Computed values

PBEsol gives SnSi3 (P3m1) (-0.8% biaxial strain in the (0001) plane) an elastic stiffness coefficient c44 of 35.22 GPa, a strain-induced change in total energy of 1.719 meV per atom, a ⟨σ_∥⟩ (tension positive) of -1.478 GPa, a ν (Hill average) of 0.277, an isotropic aggregate V_P of 5.996 km/s and a transverse sound velocity v_t of the polycrystalline aggregate of 3.331 km/s.